DFT results

GaAlB2N4 (P3m1) (-4.5% biaxial strain in the (0001) plane, other dimensions held) was studied in PBEsol, where its strain energy per atom equals 71.38 meV per atom and its direction-averaged in-plane stress σip (positive for tension) equals -33.11 GPa.
A free-standing 2D crystal of PtSe2 (+1.5% biaxial strain in its plane) was studied in PBE, where its strain energy per atom equals 5.025 meV per atom and its average in-plane stress σ2D (+ tensile, − compressive) equals 1.263 N/m.